1. samarium(III) telluride (Sm2Te3) in Pnma, temperature: 300: Boltzmann equation in r2SCAN mean lattice thermal conductivity at 300 K by the Boltzmann equation in r2SCAN 1.69 W/(m K), lattice thermal conductivity in r2SCAN at 300 K in the worst direction 1.39 W/(m K), ratio of the lattice thermal conductivity in r2SCAN at 300 K in the best direction to that in the worst 1.6, mean width of the phonons, as a share of their frequency, in r2SCAN at 300 K 1.2 %, share of the lattice thermal conductivity that is tunnelling between modes at 300 K by the Boltzmann equation in r2SCAN 11 %
2. Nb6Zr3Ge2C7 in R-3m: PBEsol, quasi-harmonic to first order thermal expansion along c at 300 K by PBEsol 12.0 10⁻⁶/K